Simulation summary

DFT (PBEsol) predicts that Sn3Si4C3 in R3m (+3% biaxial strain in the (0001) plane) has an avg. in-plane stress (+ = tension) of 4.006 GPa.